Calculated properties

rev-vdW-DF2 predicts that the band of the Ge-Si stretch of SiH2 bonded to Ge and Si (mixed with the motion of the slab's own bonds; one mode per cell) at the reacting site after the step Si2H6(g) → Si2H5* + H* (at the two atoms of one dimer (bare Si and bare Ge)) on clean Si(001)-2×1 (2.4 nm² cell) (remark: the product may have lower forms) has a harmonic frequency ω of 328 cm^-1.

r²SCAN+rVV10 predicts that the band of the rock of CH3 bonded to N (mixed with the rock of CH3 bonded to C; the higher in wavenumber of 2 such; 2 modes per cell) at the reacting site after the step N-H* + Hf(NEtMe)4 → N-Hf(NEtMe)3* + HNEtMe on SiO2(101) (α-cristobalite, 4.9 NH2/nm²) (lateral cell size 1.6 nm²) (remark: such values missed their lab check in r2SCAN+rVV10; one of several forms of this termination; the product may have lower forms) has a harmonic vibrational frequency (intensity-weighted average) of 1233 cm^-1.